Simulation summary

Formula; Space group; Theory; Unit-cell parameter a [Å]; Lattice parameter b [Å]; Lattice constant c [Å]
ordered Ge0.25Si0.75O2; Immm, No. 71; DFT-PBEsol; 5.458; 5.979; 6.027